First-principles data

With r²SCAN, we obtain for a defect pair of interstitial Fe and Ge on a lattice site in elemental silicon (Si) (net spin 3 μB at charge +1 and 2 μB at charge 0) (remark: the pair isn't bound at some charges; such values missed their lab check) a Franck–Condon energy EFC in final charge state +1, from the ground-state geometry of initial charge state 0 of 0.08 eV, a Huang–Rhys factor S for relaxation in charge state +1 from the geometry of charge state 0 of 3.3, an effective vibrational quantum ħΩ at charge +1 along the generalized coordinate Q between charge states +1 and 0 of 24 meV, a Franck–Condon energy EFC in final charge state 0, from the ground-state geometry of initial charge state +1 of 0.08 eV, a Huang–Rhys factor S for relaxation in charge state 0 from the geometry of charge state +1 of 3.2 and an effective vibrational quantum ħΩ at charge 0 along the generalized coordinate Q between charge states +1 and 0 of 25 meV.